We ran r²SCAN with HSE06 band edges on Si substituting for Ga in ordered CuIn0.5Ga0.5O2 in P-3m1 (growth conditions giving the lowest defect formation energy) and found that its defect formation energy E^f for a mid-gap Fermi level is 2.14 eV.
We ran r²SCAN with HSE06 band edges on a P-site vacancy in ZnAlPSe in R3m (growth conditions giving the lowest defect formation energy) (remark: further charges may be stable) and found that its defect formation energy E^f for a mid-gap Fermi level is 3.16 eV.
We ran r²SCAN with HSE06 band edges on Be on B's site in Mg8B5N10I in Imma (site 8h at 0 0.11 0.1, in the growth that favours it most) (remark: further charges may be stable) and found that its defect formation energy E^f for a mid-gap Fermi level is 2.14 eV.
When interstitial H in ordered Hf0.25Zr0.75O2 in I-42m (growth conditions giving the lowest defect formation energy) is calculated with r²SCAN with HSE06 band edges, the defect formation energy E^f for a mid-gap Fermi level is 1.17 eV.